Calculated properties

Q: What does rev-vdW-DF2 give for YIrGe (010) [Pnma, no. 62] (4.3 Å film) (remark: doubtful: it includes the strain energy of another functional's geometry)?
A: The surface energy γ is 1.5 J/m^2.

Q: What does r2SCAN+rVV10 give for Al incorporated on the Ge sublattice (Al_Ge) in La₂NiGeO₆ [C2/m, no. 12] (1 in 4) (remark: not the ground state; doubtful: it includes the strain energy of another functional's geometry)?
A: The ΔE_sub is -2.5 eV.

Q: What does MACE-MPA-0 (machine-learned potential) give for Rh incorporated on the Sn sublattice (Rh_Sn) in orthorhombic tin monosulfide [Pnma, no. 62] (1 in 16)?
A: The ΔE_sub is 1.5 eV.

Task: estimate the DFT (r2SCAN) result for a (001) film of SrMgZn (about 8 Å thick (on the ordered crystal's own axes), with Eu for the outermost Sr).
Answer: net magnetic moment μ 2.4 Bohr magnetons per atom

Task: estimate the hybrid DFT (HSE06) result for KGaH₂ (001) [Cmcm, no. 63] (18.0 Å film).
Answer: electron affinity χ 2.7 eV

Q: What does hybrid DFT (HSE06) give for Mn₂CoS₃O₃ [Cm, no. 8]?
A: The theoretical bandgap is 0.0 eV.

Q: What does DFT (LDA) give for Co incorporated on the Au sublattice (Co_Au) in Nb₃Au₂ [I4/mmm, no. 139] (25% Co)?
A: The D(E) averaged from about 0.4 eV below to about 0.4 eV above EF is 0.898 states/eV per atom.

Task: estimate the HSE12 result for ordered InSe₀.₅S₀.₅ [Pmn2₁, no. 31].
Answer: theoretical direct gap Eg,dir 2.608 eV and reciprocal of the direction-averaged inverse hole effective mass 0.649 m0

Task: estimate the vdW-DF result for a neutral vacant Ba site (Va_Ba) in Ba₄LaSn₃O₁₂ [Im3̄m, no. 229] (40-atom cell, from the pure elements).
Answer: formation energy E_f 8.9 eV

Q: What does DFT (PBEsol) give for a film with its surfaces parallel to the (112̄0) planes of K₂CuCoH₆ (about 11 Å thick (on the ordered crystal's own axes), with F for the outermost H)?
A: The electron affinity χ is 3.5 eV.

Task: estimate the r2SCAN+rVV10 result for Fe incorporated on the Ti sublattice (Fe_Ti) in ordered Zr₀.₅Ti₀.₅Se₀.₅Te₁.₅ [Pm, no. 6] (25% Fe).
Answer: lattice parameter a 6.563 angstrom, lattice parameter b 3.839 angstrom, unit-cell parameter c 6.627 angstrom, mean dopant–neighbour distance over the 6 closest atoms 2.728 angstrom and relative variation of the volume per atom -0.436 %

Task: estimate the DFT (PBEsol) result for CaMgGa₂ (110) [Fm3̄m, no. 225] (12.2 Å film).
Answer: surface energy γ 0.7 J/m^2

Q: What does hybrid DFT (HSE06) give for In3GaSc2P6 [C222]?
A: The threshold energy for strong absorption (10 per micrometer) is 2.975 eV, the reflectance at 589 nm is 27.29 %, the real refractive index (589 nm) is 3.187, the imaginary refractive index (589 nm) is 0.000, the real refractive index (193 nm) is 1.667 and the imaginary refractive index (193 nm) is 1.791.

Q: What does DFT (r2SCAN) give for Zr substituting for La (site 1 of 2) in Ca3La3Sn4 [Amm2] (1 in 9)?
A: The D(E) averaged from about 0.4 eV below to about 0.4 eV above EF is 0.549 states/eV per atom.

Q: What does r2SCAN+D3(BJ) give for a neutral vacant Sb site (Va_Sb) (site 3 of 5) in BiSb₅Te₉ [P3m1, no. 156] (45-atom cell) (remark: doubtful: the moment doesn't fit the electron count, so bands are partly filled on this k-mesh)?
A: The net spin magnetization integrated over the cell is 1.261 Bohr magnetons and the highest spin magnetic moment among all atomic sites is 0.086 Bohr magnetons.

Task: estimate the PET-OMat-S+D3(BJ) (machine-learned potential) result for indium(III) chloride (InCl₃) [C2/m, no. 12].
Answer: average volume per atom 27 Å^3/atom

Q: What does DFT (PBEsol) give for Mg₃Y₃PtPd₂ (101̄0) [P6̄2m, no. 189] (19.0 Å film)?
A: The surface energy γ is 1.3 J/m^2.

Task: estimate the DFT (PBEsol) result for ordered Hg₀.₂₅Zn₀.₇₅S₀.₂₅Te₀.₇₅ (010) [Amm2, no. 38] (8.5 Å film).
Answer: surface energy γ 0.3 J/m^2

Task: estimate the DFT (r2SCAN) result for Mn incorporated on the Ru sublattice (Mn_Ru) in RuCo₂Al₃ [P4/mmm, no. 123] (1 in 4) (remark: doubtful).
Answer: D(E) averaged from about 0.4 eV below to about 0.4 eV above EF 0.327 states/eV per atom, degree of spin polarisation around EF -9.85 %, net spin magnetization integrated over the cell 3.371 Bohr magnetons and highest spin magnetic moment among all atomic sites 3.280 Bohr magnetons

Q: What does SevenNet-l3i5 (machine-learned potential) give for Ge incorporated on the Fe sublattice (Ge_Fe) (next to 8 Fe) in Fe₁₁Si₅ [Pm3̄m, no. 221] (1 in 22)?
A: The ΔE_sub is 0.3 eV.

Q: What does r2SCAN-L give for La₂Pt₂Mg [P4/mbm, no. 127]?
A: The D(E) averaged from about 0.4 eV below to about 0.4 eV above EF is 0.733 states/eV per atom.

Task: estimate the DFT (LDA) result for a neutral vacant Ti site (Va_Ti) (site 2 of 2) in Ti₂VMo₅N₄ [Pmm2, no. 25] (24-atom cell, from the pure elements) (remark: doubtful: it includes the strain energy of another functional's geometry).
Answer: formation energy E_f 4.0 eV

Q: What does rMS-RPBEl give for HfNbTe₄ [P3̄m1, no. 164]?
A: The D(E) averaged from about 0.4 eV below to about 0.4 eV above EF is 0.462 states/eV per atom.

Task: estimate the hybrid DFT (HSE06) result for CuAg₂O [C2/m, no. 12].
Answer: D(E) averaged from about 0.4 eV below to about 0.4 eV above EF 0.115 states/eV per atom and ΔH_mix relative to Ag₃O (P3̄1m) and Cu₃O (P3̄1m) 10.24 meV per atom